Calculations on a neutral Rh vacancy (5-fold site) in Sr2Rh3PtGa4 in P-4m2 (30-atom cell) with rev-vdW-DF2 yield a D(E) averaged from about 0.4 eV below to about 0.4 eV above E$_F$ of 0.459 states/eV per atom. Calculations on a substitutional Sb impurity at the Sn site (SbSn) in AgSn$_2$Bi in #11 (sublattice concentration 1/12) with HSE06 yield a D(E) averaged from about 0.4 eV below to about 0.4 eV above E$_F$ of 0.391 states/eV per atom.